Calculated properties

Hf3PtS3Se5 [P3m1, #156], under biaxial strain of -1% in the (0001) plane by r2SCAN+rVV10 => theoretical smallest direct gap 1.175 eV
Sr3Ca3GeO8 [C2/m, #12], under biaxial strain of +1.5% in the (001) plane by DFT (r2SCAN) => theoretical smallest direct gap 2.587 eV
Cs3KAuI2Cl [Pm, #6] by DFT (r2SCAN) => theoretical smallest direct gap 3.789 eV
Cs2AgAs [Cmcm, #63] by WC => theoretical smallest direct gap 1.011 eV